DFT results

| Compound | Case | Functional | Remark | Result |
|---|---|---|---|---|
| substrate-free Hf<sub>0.5</sub>Zr<sub>0.5</sub>O<sub>2</sub> film 5 cation layers thick, cut parallel to the (111) plane of the monoclinic P21/c crystal | planes occupied alternately by Hf and Zr, each termination modified by 1 × (2 N instead of 3 O) in a 49 Å² cell | PBEsol on r²SCAN+rVV10 geometries | not checked against measurements | surface energy per unit area (mean of both faces, relative to the crystal and free NH3 and H2O at 0 K) 2.89 J/m2; relative energy (references: monoclinic P21/c bulk, free NH<sub>3</sub> and free H<sub>2</sub>O, 0 K) 883.2 meV per cation; energy to replace 3 O of the bare film with 2 N, using NH<sub>3</sub> and producing H<sub>2</sub>O (negative if favored) 4.736 eV; vacuum-level difference ΔE<sub>vac</sub> between the two sides (absolute value) 0.08 eV |
| slab model of the orthorhombic Pca21 HfO<sub>2</sub> (010) surface (free-standing, 6 cation layers) | c is the polar axis, O adatoms bound as peroxide, 2 per 26 Å² on each surface | one-shot HSE06 on r²SCAN+rVV10 orbitals and geometries | not checked against measurements | surface energy per unit area (mean of both faces, relative to the crystal and free O2 at 0 K) 2.29 J/m2; E − E<sub>ref</sub> (ref.: bulk monoclinic P21/c with isolated O<sub>2</sub> at 0 K) 698.0 meV per cation; E<sub>rel</sub> of the parent crystal (reference: bulk monoclinic P21/c) 71.9 meV per cation; chemisorption energy per O from O<sub>2</sub> as a peroxo species on the bare film (negative when favoured) 0.290 eV; ionisation potential shift relative to the clean slab (measured from the bulk valence band maximum, averaged over the two faces) 1.05 eV |
| a free-standing (100) film of 6 cation layers cut from polar orthorhombic (Pca21) ZrO2 | polar axis c, with 2 × (O replaced by NH) on each face per 26 Å² cell | r²SCAN+rVV10 | not checked against measurements | surface energy per unit area (mean of both faces, relative to the crystal and free NH3 and H2O at 0 K) 3.14 J/m2; relative energy (references: monoclinic P21/c bulk, free NH<sub>3</sub> and free H<sub>2</sub>O, 0 K) 876.5 meV per cation; E<sub>rel</sub> of the parent crystal (reference: bulk monoclinic P21/c) 34.8 meV per cation; surface functionalization energy per O replaced by NH (from the bare film, reactant NH<sub>3</sub>, byproduct H<sub>2</sub>O, negative if downhill) 1.107 eV |